Computed values

DFT-HSE06 gives Pb on Hf's site in monoclinic HfO2 (P21/c) (remark: this charge state isn't settled) a nearest-neighbour Pb–O distance, charge state +2 of 2.08 angstrom, a displacement of Pb from the lattice site in charge state +2 of 0.20 angstrom, a nearest-neighbour Pb–O distance, charge state 0 of 2.09 angstrom, a displacement of Pb from the lattice site in charge state 0 of 0.04 angstrom, a nearest-neighbour Pb–O distance, charge state -2 of 2.23 angstrom and a displacement of Pb from the lattice site in charge state -2 of 0.11 angstrom.